DFT results

NaAs [#123]
functional: PBEsol
remark: doubtful
density of states within about 0.2 eV of the Fermi level: 0.295 states/eV per atom

Ba2SnTiO6 [P4mm]
functional: r2SCAN
volume: 13.6 Å³/atom